Computed values

Crystal  Symmetry  Theory  Result
CaIn2ZrO6  R3  HSE06 hybrid DFT  calculated bandgap energy 4.27 eV
cubic rubidium hexafluorogermanate  -  r2SCAN meta-GGA  mean atoms-in-molecules (AIM) basin volume for Rb 25.2 Å^3; mean atoms-in-molecules (AIM) basin volume for Ge 5.4 Å^3; mean atoms-in-molecules (AIM) basin volume for F 15.7 Å^3
Sc2WRh5B2  P4/mbm, no. 127  r2SCAN meta-GGA  unscreened Drude plasma frequency ħω_p 3.99 eV; smallest principal value of unscreened ħω_p 2.21 eV; lowest plasmon frequency 15.04 eV; absorptance averaged over the solar spectrum in the opaque limit 47 %; light transmittance τ_v of a 10 nm layer 26 %; hyperbolic spectral bandwidth Δ(ħω) 0.00 eV
Sr4HfTi3O12  Cmmm, no. 65  r²SCAN shifted to the HSE06 gap  n_∞ 2.15; high-frequency dielectric constant 4.61; index of refraction at 589 nm 2.22; birefringence in the long-wavelength limit 0.008; birefringence (λ = 589 nm) 0.006; Abbe number 22